formula	space group	case	method	remark	result
Zr3ON	R32	-	DFT-HSE06	-	calculated band gap 0.00 eV
scandium cobalt iridium boride ScCoIr2B2	Cccm	-	DFT-PBEsol	-	transverse speed of sound in a polycrystal 3.271 km/s; elastic Debye temperature 476.2 K
Sn5SiN8	Pm	-	DFT-r2SCAN	doubtful	mean electronic relative permittivity 5.758; long-wavelength refractive index (mean over directions) 2.400
ScAlPAs	R3m	+1% biaxial strain in the (11-20) plane	DFT-r2SCAN	-	lattice constant c 41.15 Å; density 2.990 g/cm³; mean distance to the nearest neighbour 2.481 Å; shortest distance from P to its first shell of neighbours 2.387 Å; longest distance from P to its first shell of neighbours 2.592 Å; strain normal to the (11-20) plane -0.879 %
cesium lead bismuth fluoride CsPbBiF6	P312	-	DFT-HSE06	-	calculated smallest direct gap 4.736 eV
Cd4Se2STe	Pm	-	DFT-PBEsol	-	lattice constant a 7.064 Å; lattice constant b 4.329 Å; lattice constant c 7.490 Å; density 5.563 g/cm³; mean distance to the nearest neighbour 2.598 Å; β of the conventional cell 90.02 °
Ti2Rh intermetallic	I4/mmm	-2.4% biaxial strain in the (001) plane	SG4	-	mean Fermi velocity 4.518 10⁵ m/s; energy relative to the unstrained cell 17.46 meV/atom; mean in-plane stress, positive in tension -7.309 GPa
Pb5S2Se3	I4/mmm	-	DFT-HSE06	-	lattice constant a 4.311 Å; lattice constant c 30.44 Å; density 7.849 g/cm³; mean distance to the nearest neighbour 2.998 Å; shortest distance from Pb to its first shell of neighbours 2.944 Å; longest distance from Pb to its first shell of neighbours 3.113 Å
CaSiO3	Cmcm	-	DFT-r2SCAN	-	calculated band gap 4.20 eV
K2TeBr4I2	I4/m	-	DFT-r2SCAN	-	lowest optical phonon at the zone centre (negative if imaginary) 18.41 cm⁻¹; mean electronic relative permittivity 4.103; long-wavelength refractive index (mean over directions) 2.026; birefringence (extraordinary less ordinary index) 0.178
L12 Mn3Pt	-	+1.2% uniaxial strain along [110]	r²SCAN+SOC	-	net moment 3.09 μB/atom
InGaPSb	R3m	-	DFT-PBEsol	-	volume 27.0 Å³/atom
Ba2SrB2O6	R-3m	-	DFT-r2SCAN	-	shear modulus (Hill average) 32.10 GPa; Young's modulus (Hill average) 85.29 GPa; elastic constant C11 169.3 GPa; elastic constant C12 87.76 GPa; elastic constant C13 52.64 GPa
GdYIr3Ga intermetallic	R3m	-	DFT-r2SCAN	without LO-TO splitting	top optical phonon 267 cm-1
CsNO2	Imm2	-	SevenNet-0 (machine-learned potential)	doubtful: the cell is unstable against strain in DFT	bulk modulus 15 GPa
Zr2CuZn intermetallic	P4/mmm	on the lattice of Zr2AuZn	SevenNet-0 (machine-learned potential)	without LO-TO splitting	top optical phonon 128 cm-1